rev-vdW-DF2 gives KMgSb [P4/nmm] a magnetic moment of 0.00 μB/atom.
DFT-r2SCAN predicts that BaMgZnAs₂ [Cmme] has a magnetic moment of 0.00 μB/atom.
DFT-r2SCAN gives Li₄SnS₄ [P4₂/nmc] a magnetic moment of 0.00 μB/atom.
r2SCAN+rVV10 gives CsAu₃TiS₄ [P4̄3m] a magnetic moment of 0.00 μB/atom.
r2SCAN+D4 gives SbAs₃Te₂S₄ [P2₁] a magnetic moment of 0.00 μB/atom.
DFT-PBE predicts that CaHf(BO3)2 [R-3] has a magnetic moment of 0.00 μB/atom.
r2SCAN+D4 gives SF₂ [P4₁2₁2] a magnetic moment of 0.00 μB/atom.
DFT-r2SCAN predicts that Tl₃TcO₅ [Pmma] has a magnetic moment of 0.00 μB/atom.